* orthorhombic CoIn2 (space group Fddd), +1.5% uniaxial strain along [001], other dimensions held: r²SCAN+SOC calculated band gap 0.00 eV
* MnBeZn2S4 (space group I-42m): DFT-PBEsol atomic volume 18.2 Å³ per atom
* monoclinic Pb3ZrHf2O9 (space group Cm), on the lattice of Pb3ZrTi2O9: DFT-r2SCAN calculated minimum direct band gap 3.294 eV
* Hf2VRu (space group P4/mmm): rSCAN (remark: not the ground state) calculated band gap 0.00 eV